First-principles data

Calculations on FeSb (space group Cmcm) (+1% biaxial strain in the (001) plane) with GGA-PBEsol yield a net spin moment of 0.0 μB/atom.

Calculations on orthorhombic FeMoB (space group Fmmm) ((001) in-plane biaxial strain of +3%) with GGA-PBE yield a net spin moment of 0.0 μB/atom.

Calculations on tetragonal VYAs2 (space group P4/mmm) ((001) in-plane biaxial strain of -1.5%) with LDA yield a net spin moment of 0.0 μB/atom.

Calculations on monoclinic Zn2Mn9MgO16 (space group C2) with PBE+U yield a net spin moment of 0.2 μB/atom.